Simulation summary

1. O monovacancy close to the am-Al2O3/beta-Ga2O3(-201) heterointerface, 5.4 Å into the amorphous Al2O3 from interface 2, at a site bonded to 3 Al: HSE (remark: one site in one model; one charge is only metastable; not converged with the cell's size; a lower structure may be missing; this method missed its lab check) ε(+2/+1) above the β-Ga2O3 valence band maximum 4.79 eV, transition level below conduction band of β-Ga2O3 (+2/+1) -0.59 eV, thermodynamic charge-state transition energy (+2/+1) measured from the valence band top of amorphous Al2O3 4.07 eV, (+2/+1) charge transition level below the CBM of amorphous Al2O3 1.37 eV, ε(+2/0) above the β-Ga2O3 valence band maximum 4.30 eV, transition level below conduction band of β-Ga2O3 (+2/0) -0.10 eV
2. bare TiN(100) versus amorphous SiO2 with 4.1 OH per nm², initial uptake of tricarbonyl(trimethylenemethane)ruthenium after the inhibitor hexanethiol (100 Pa; a full layer wherever it stays), precursor at 10 Pa: transition-state theory on rev-vdW-DF2//r²SCAN+rVV10 (no better than guessing on published processes) (remark: this method missed its lab check on sticking probabilities; first steps on ideal surfaces, not a film's selectivity; one patch of a glass that a learned potential made; the limits are for a further step that takes 1 s or no time; the reference surface relaxed to a lower form; the slab has a lower form; this approach missed its lab check on selectivity; uptake on TiN(100) may be too low) lower bound of log10 of the TiN(100)-to-SiO2 uptake-rate ratio at 250 °C -63.2, lower bound of log10 of the TiN(100)-to-SiO2 uptake-rate ratio at 350 °C -53.2, upper-bound log10 uptake-rate ratio TiN(100)/SiO2 at 250 °C -60.9, upper-bound log10 uptake-rate ratio TiN(100)/SiO2 at 350 °C -49.2
3. single gas-phase pair of neutral O and Zn atoms, lowest electronic state found, spin-unrestricted: scalar-relativistic r²SCAN number of spin-up minus spin-down electrons with the atoms 1.5 Å apart 0.00, number of spin-up minus spin-down electrons with the atoms 1.6 Å apart 0.00
4. NEt3 adsorbed on amorphous HfO2 with 6.7 OH per nm², coverage 0.84 per nm², intact: r²SCAN+rVV10 (remark: one small patch, and a learned potential made the glass) E_def,surf 0.23 eV, distortion energy of the adsorbate, E_dist,ads 0.22 eV, interaction energy of adsorbate and substrate frozen in their adsorbed geometries -1.56 eV, ΔE_c,nl on adsorption (nonlocal dispersion term) -0.68 eV
5. the reactant complex of the gas-phase ligand exchange Rh(CH2CHCH2)3 + AlCl3 → Rh(CH2CHCH2)2Cl + Al(CH2CHCH2)Cl2, singlet: PW6B95-D3(BJ)//ωB97X-D3(BJ) (remark: not checked against measurements) enthalpy change from the free reactants at 298 K -77.4 kJ/mol
6. Rh (Fm-3m, #225), randomly distributed substitutional Al on Rh sites, 5.8 per 100 lattice sites: GGA-PBEsol volumetric mass density 12.2 g/cm3, relative volume difference from the pristine crystal with the same number of sites (uncertain by 0.5 percentage points or more) 0.1 %
7. a-Si3N4 slab terminated by NH2 (4.3 nm⁻²) and NH (4.3 nm⁻²), reaction N-H* + Si2Cl6 → N-Si(SiCl3)Cl2* + HCl, 1.16 nm² cell, gas at 10 Pa: transition-state theory on ωB97M-V//r²SCAN+rVV10 (remark: r2SCAN+rVV10 missed its lab check on sticking probabilities; includes a surface proton's move; its edge-sharing tetrahedra may be unusually reactive; one patch of a glass that a learned potential made; the adsorbed by-product has given its proton to another atom; the slab has a lower form) log₁₀ of the net reaction rate per surface site (s⁻¹) at 150 °C, side reactions ignored 3.5, log₁₀ of the net reaction rate per surface site (s⁻¹) at 250 °C, side reactions ignored 2.6, log₁₀ of the net reaction rate per surface site (s⁻¹) at 350 °C, side reactions ignored 1.8, log₁₀ of the net reaction rate per surface site (s⁻¹) at 450 °C, side reactions ignored 1.2
8. SiGe (space group F-43m) doped with B to 1.5×10²¹ cm⁻³ (6.25% substitution of Ge), ordered alloy, periodic array of neutral dopants, at the undoped r2SCAN lattice, no spin-orbit coupling: HSE06 on r²SCAN geometries (remark: not checked against measurements) E_V − E_F 0.438 eV, Fermi level position below the conduction band minimum 1.462 eV